compound, case, theory, remark, shortest bond length Si-N [Å], longest bond length Si-N [Å], bond length Si-P (to the adsorbate) [Å]
adsorbate-free β-Si3N4(0001), "surface Si atom (bonded to 3 N, and to P of the adsorbate; 0.3 Å below the adsorbate-free surface's top heavy atom) beside intact adsorbed PH3, θ = 0.67 nm⁻²", r2SCAN+rVV10, "the surface is metastable, as it has a lower form; at best metastable, as a reacted form is lower", 1.62, 1.81, 2.33